First-principles data

Crystal	Theory	Remark	Result
Pnma Li3PO4(100) deposited on Pmn21 Cu3AsS4(110)	r²SCAN+rVV10	-	interface separation energy 0.297 J/m²; shortest nearest-neighbor distance across the interface 2.17 angstrom; dipole potential step across the interface -0.590 eV
R-3 NiTiO3(0001) deposited on R-3m GeSb2Te4(0001)	r²SCAN+rVV10	-	interface separation energy 0.513 J/m²; shortest nearest-neighbor distance across the interface 2.88 angstrom; dipole potential step across the interface 0.387 eV
Pnma CaZrO3(100) on C2/c Y2MoO6(010), fit 2	r²SCAN+rVV10	-	interface separation energy 2.01 J/m²; shortest nearest-neighbor distance across the interface 2.04 angstrom; dipole potential step across the interface -0.571 eV
F-43m ZnS(100) deposited on I-42m Cu2ZnGeS4(001)	r²SCAN+rVV10	-	interface separation energy 1.45 J/m²; shortest nearest-neighbor distance across the interface 2.25 angstrom; dipole potential step across the interface 0.736 eV
P-3m1 MgCl2(0001) deposited on P-4m2 AlInP2(100) [zincblende (110)]	r²SCAN+rVV10	-	interface separation energy 0.163 J/m²; shortest nearest-neighbor distance across the interface 3.44 angstrom; dipole potential step across the interface -0.122 eV
Cr(110) on CaZrO3(001) (orthorhombic perovskite structure)	r²SCAN+rVV10	this method failed a lab check: a work of adhesion's change between two substrates	work of interfacial separation per unit area 2.00 J/m²; work of adhesion (lesser of the work of separation and twice the metal surface energy) 2.00 J/m²; equilibrium contact angle 111 °
R-3m KTbS2(10-11) deposited on R-3m Sb2Te3(0001)	r²SCAN+rVV10	-	interface separation energy 0.231 J/m²; shortest nearest-neighbor distance across the interface 3.31 angstrom; dipole potential step across the interface -0.690 eV
Nb(110)–LiTaO3(10−10) (lithium niobate type) interface	r²SCAN+rVV10	this method failed a lab check: a work of adhesion's change between two substrates	work of interfacial separation per unit area 2.07 J/m²; work of adhesion (lesser of the work of separation and twice the metal surface energy) 2.07 J/m²; equilibrium contact angle 99.5 °